Task: estimate the r2SCAN meta-GGA result for a Ga atom (neighbours O at 1.84, 1.85 and 1.90 Å; H at 1.53 Å; nearest metal Ga at 2.83 Å; 1.53 Å from the defect) at an O vacancy holding one H (charge -1; as H on metal; the missing O was bonded to 3 Ga; nearest metals Ga at 1.6 Å, Ga at 1.8 Å, Ga at 2.1 Å, Ga at 3.4 Å and Ga at 3.6 Å) in amorphous In-Ga-Zn-O (In:Ga:Zn = 1:3:2) (remark: such values missed their lab check; a learned potential made the glass; metals trap two of the electrons, and in HSE06 such forms are almost never as stable as charge +1).
Answer: nuclear quadrupole coupling constant C_Q of ⁷¹Ga -29.7 MHz and EFG tensor asymmetry 0.70

Q: What does B3LYP-D4/C-PCM give for the first transition state in the aqueous cleavage of the Si-H bond of Si(AsH2)(SiH3)(OH)-H (a cluster model of silicon with arsenic) by HF (3 further explicit waters, etchant at 1 mol/L, associative path; at this point: Si-F forms and H transfer)?
A: The Si–H distance to the leaving group is 1.481 angstrom, the imaginary-mode frequency ν$_{i}$ (magnitude) is 165 cm-1, the interatomic distance r(Si-F) for the developing bond is 2.174 angstrom and the attack angle relative to the bond to the leaving group is 79 °.

Q: What does RPBE//rev-vdW-DF2 give for Nb$_{2}$P$_{5}$ (Pnma) (remark: not checked against measurements)?
A: The formation enthalpy (from solid Nb and black phosphorus) is -0.58 eV atom⁻¹.

Q: What does r2SCAN meta-GGA give for an O atom (bonded to 1 In, 1 Ga and 2 Zn; to 2 Ga and 3 Zn without the defect; 2.97 Å from the defect) at interstitial H (charge +1; as a hydroxyl; nearest metals In at 2.5 Å, Zn at 2.6 Å, In at 2.6 Å, Zn at 2.7 Å and Ga at 2.9 Å) in reduced-density amorphous InGaZnO$_{4}$ (ρ = 5.53 g cm⁻³) (remark: such values missed their lab check; a learned potential made the glass; includes a lasting rearrangement of the glass)?
A: The ¹⁷O NMR quadrupolar coupling parameter C_Q is -3.20 MHz and the EFG tensor asymmetry is 0.56.

Q: What does harmonic transition-state theory on RPBE//rev-vdW-DF2 give for SiClI* → SiI* + Cl* on the Si-terminated NbSi$_{2}$(10$\bar{1}$2) surface?
A: The base-10 logarithm of the forward reaction rate constant in s⁻¹ at 200 °C is 8.3, the base-10 logarithm of the forward reaction rate constant in s⁻¹ at 300 °C is 9.0 and the base-10 logarithm of the forward reaction rate constant in s⁻¹ at 400 °C is 9.5.

Q: What does transition-state theory on rev-vdW-DF2//r2SCAN+rVV10 give for tetrakis(dimethylamido)hafnium adsorbed on a full inhibitor layer of methanesulfonic acid (bound by MeSO3H + OH* → CH3SO3* + H2O; 4.2 per nm²) on amorphous HfO$_{2}$ with 6.7×10¹⁴ OH/cm² (lateral cell area 1.19 nm², under 10 Pa of gas) (remark: not checked against measurements; one patch of a glass that a learned potential made; with estimated vibrations)?
A: The log10 of the equilibrium site occupancy (fraction of sites) by the intact molecule at 250 °C, neglecting reactions is -15.3.

Q: What does r2SCAN+SOC + Boltzmann transport with a constant mean free path give for Ga$_{3}$Pt$_{2}$ (P$\bar{3}$m1) (after r2SCAN structural relaxation) (remark: not checked against measurements)?
A: The transverse Lorentz-force magnetoresistance Δρ/ρ (mean over three axes, B × MFP = 100 T nm) is 0.81 %, the transverse Lorentz-force magnetoresistance Δρ/ρ (mean over three axes, B × MFP = 1000 T nm) is 28 %, the orbital Δρ$_{∥}$/ρ$_{0}$ averaged over three axes at Bℓ = 100 T·nm is 0.33 % and the orbital Δρ$_{∥}$/ρ$_{0}$ averaged over three axes at Bℓ = 1000 T·nm is 9.0 %.

Q: What does HSE06 on r2SCAN geometries give for an O atom (bonded to 3 In; 2.82 Å from the defect) at an O vacancy holding two H (charge +2; as one H on metal and a hydroxyl; the missing O was bonded to 3 Ga; nearest metals Ga at 1.8 Å, Ga at 2.4 Å, Ga at 2.8 Å, Ga at 2.9 Å and Ga at 3.1 Å) in amorphous In-Ga-Zn-O (In:Ga:Zn = 1:4:1) (remark: such values missed their lab check; a learned potential made the glass)?
A: The ¹⁷O NMR quadrupolar coupling parameter C_Q is 6.53 MHz.

Task: estimate the r2SCAN meta-GGA result for one oxygen atom introduced into the amorphous WN structure (one cell, most stable site, distances to neighboring W atoms 1.99, 2.11, 2.17 and 2.18 Å, without ZPE correction) (remark: not checked against measurements; a learned potential made the glass).
Answer: solution energy per atom at the energetically most favourable site, relative to spin-triplet O$_{2}$(g) -2.34 eV

Task: estimate the PBE0-D3(BJ)/SMD//B3LYP-D4 with no outer waters and a literature proton hydration energy result for the aqueous conversion of SiF(OH)$_{3}$ and H$_{2}$O into the SiF(OH)$_{4}$⁻ anion and H⁺ (remark: the same calculation in ωB97M-V/SMD missed its lab check; the method's mean absolute error on like measurements is 4.1 log units).
Answer: dissociation constant (pKa, 25 °C) 12.3

Task: estimate the ωB97M-V//ωB97X-D3(BJ) result for gaseous BH(NEtMe) (name: (ethylmethylamido)hydridoboron).
Answer: B 2p contribution to the orbital from which the electron is removed in vertical ionisation 65 %, B 2s contribution to the orbital from which the electron is removed in vertical ionisation 18 %, H 1s contribution to the orbital from which the electron is removed in vertical ionisation 5 %, proportion of the orbital losing an electron on vertical ionization that is not described by the free atoms' occupied shells 6 % and hole-orbital RMS radius (vertical ionisation) 1.4 angstrom

Task: estimate the r2SCAN + harmonic transition-state theory result for V_O defect in the interface region of a-SiO$_{2}$ on a-InGaZnO$_{4}$, interface model 2 (3.2 Å into the amorphous InGaZnO4 from interface 1, total charge +2, reaction: H in the O vacancy + H on a nearby anion → the vacancy + H2) (remark: one path at one site in one model; only H's modes are counted, with one too many at the saddle; no tunnelling; not checked against measurements).
Answer: k$_{H}$/k$_{D}$ for the forward reaction at 125 °C 1.8 and k$_{H}$/k$_{D}$ for the forward reaction at 400 °C 1.2

Q: What does rev-vdW-DF2 give for SiF$_{2}$CH$_{3}$ on the Si-terminated PtSi(011) surface (axes b < a < c) (remark: this method missed its lab check)?
A: The E$_{f}$ (vs. CH$_{4}$(g), SiH$_{4}$(g), HF(g), H$_{2}$(g)) is -3.30 eV.

Q: What does BEEF-vdW on rescaled rev-vdW-DF2 geometries give for the B_Si defect 2.1 Å beneath the Sc-terminated (010) surface of ScSi (axes c < a < b) (remark: the same calculation in rev-vdW-DF2 missed its lab check on pure metals; run without spin, though it may be magnetic; reference state: run without spin, though it may be magnetic)?
A: The solute segregation energy (zero at the corresponding site 5.4 Å deep, negative where this site is more stable) is -0.02 eV.

Task: estimate the r2SCAN meta-GGA result for wurtzite GaN with substitutional Be on 18.8% of cations, charge-compensated by N vacancies on 6.25% of the N sublattice (0 GPa, one Ga$_{39}$Be$_{9}$N$_{45}$ quasirandom supercell, spatially uniform +P to −P switching through P6_3/mmc) (remark: the same calculation in r2SCAN+rVV10 missed its lab check; real films switch at far lower fields).
Answer: intrinsic coercive field from the maximum slope of the switching path, forward 48.0 MV/cm and intrinsic coercive field from the maximum slope of the switching path, backward 43.7 MV/cm

Task: estimate the HSE06 ΔSCF on r2SCAN+rVV10 geometries result for a surface Zr atom (bonded to 6 O, and to Cl of the adsorbate; 1.5 Å below the adsorbate-free surface's top heavy atom) beside intact adsorbed MoO2Cl2 on hydroxyl-covered monoclinic ZrO$_{2}$($\bar{1}$11) with a bridging OH density of 4.5 × 10¹⁴ cm⁻² (adsorption density 0.75 nm⁻²) (remark: its lab check passed, but had no case like this; a bond of the surface opens; less sure for a transition metal in a compound).
Answer: ΔBE(Zr 3d5/2) vs. the substrate peak 0.13 eV